Computed values

Formula & Space group & System & Method & Remark & Energy of formation [eV] \\
\hline
GeBi$_2$Sb$_2$Te$_7$ & P3m1 & $\mathrm{Sb_{Bi}}$[0] center (site 2 of 2), 36-atom host supercell, chemical potentials taken from the elemental phases & LDA & doubtful: it includes the strain energy of another functional's geometry & 0.28 \\
ordered Si$_{0.5}$Ge$_{2.5}$N$_4$ & Cc & $\mathrm{V_{Ge}}$[0] center (site 3 of 5), 28-atom host supercell, chemical potentials taken from the elemental phases & PET-OMat-S (machine-learned potential) & - & 8.87 \\
B2 RuAl & Pm-3m & neutral Al vacancy, 32-atom cell, Al-rich & PET-OMAD-S (machine-learned potential) & - & 4.54 \\
NbIn$_3$N$_4$ & Pm$\bar{3}$m & $\mathrm{V_{N}}$[0] center (next to 6 In), 32-atom host supercell, chemical potentials taken from the elemental phases & PBE & doubtful: it includes the strain energy of another functional's geometry & -0.63 \\